Calculated properties

When the Ge_Si–Cu_i pair in alpha-quartz silica (charge 0, spin 1/2, about C1 symmetry, nucleus: O with 1 Si at 1.60 Å and 1 Ge at 1.81 Å, 3.2 Å from the atom with the most spin) is calculated with HSE06 (remark: this charge is never the stable one), the smallest-magnitude principal value of the ¹⁷O hyperfine tensor is -55.9 MHz, the intermediate-magnitude principal value of the ¹⁷O hyperfine tensor is -56.3 MHz, the ¹⁷O principal hyperfine coupling constant (largest in magnitude) is -117 MHz and the core spin-polarisation contribution to A_iso(¹⁷O) is 15.8 MHz.
We ran LAK on r²SCAN geometries on a Ga atom (bonded to 4 O at 1.84 to 1.89 Å) in In-Ga-O in the amorphous phase (In:Ga at. ratio 1:1) (undefected host, quenched structure no. 7) (remark: such values missed their lab check; a learned potential made the glass) and found that its C_Q(⁷¹Ga) is 15.3 MHz.
When the gas-phase abstraction Cu(Me-amd) + Cl → Cu(CH3NC(CH2)NCH3) + HCl (Me-amd: N,N'-dimethylacetamidinate) is calculated with ωB97M-V//ωB97X-D3(BJ) (remark: this method missed its lab check on activation energies), the activation enthalpy at 298 K relative to the separated reactants on the doublet surface is -13.1 kJ mol⁻¹.
We ran GGA-PBEsol on the Mn solute atom at the (111) surface of Ir (iridium) (Fm-3m, #225) (unreconstructed stepped (332) surface, 12.5 Å wide terraces, close-packed B steps with triangular microfacets, one step-edge Ir replaced by Mn every 8.1 Å along the edge) and found that its atomic magnetic moment of manganese is 3.5 μB.